At the DFT-HSE06 level, interstitial Mn (Mnᵢ) diffusion in baddeleyite (ZrO₂) (path: the lowest for long-range travel along one line, charge +2) (remark: a change of spin could lower the barrier; a rival form or path lies close; the supercell may bias an open shell's anisotropy; not checked against measurements) shows a strain derivative of the migration barrier for biaxial strain in the (001) plane (tensile positive) of -57 meV/% and a strain derivative of the migration barrier for uniaxial stress along [100] (tensile strain positive) of 6 meV/%.
At the DFT-r2SCAN level, interstitial Mn (Mnᵢ) diffusion in theta-Al₂O₃ (path: the lowest for long-range travel along one line, charge +2) (remark: the supercell may bias an open shell's anisotropy; not checked against measurements) shows a strain derivative of the migration barrier for biaxial strain in the (001) plane (tensile positive) of -89 meV/% and a strain derivative of the migration barrier for uniaxial stress along [100] (tensile strain positive) of -4 meV/%.
According to DFT-r2SCAN, interstitial vanadium diffusion in tetragonal rutile SnO₂ (path: the lowest for long-range travel along one line, charge +4) (remark: the supercell may bias an open shell's anisotropy; not checked against measurements) has a strain derivative of the migration barrier for biaxial strain in the (001) plane (tensile positive) of -63 meV/% and a strain derivative of the migration barrier for uniaxial stress along [100] (tensile strain positive) of -13 meV/%.
According to DFT-PBEsol, N migration by the interstitial mechanism in CaF2 [Fm-3m] (path: the lowest for long-range travel, charge +1) (remark: the supercell may bias an open shell's anisotropy; not checked against measurements) has a strain derivative of the migration barrier for biaxial strain in the (001) plane (tensile positive) of 3 meV/%, a minimum strain derivative of the migration barrier over orientations, uniaxial stress along [110] (tensile strain positive) of -18 meV/% and a largest (most positive) strain coefficient of the migration energy among orientations, under uniaxial tension along [110] of 20 meV/%.